DFT results

Ti2MoGe6 in C222, (001)-plane biaxial strain: -0.5% / GGA-PBEsol / mean atomic volume: 15.1 Å³/atom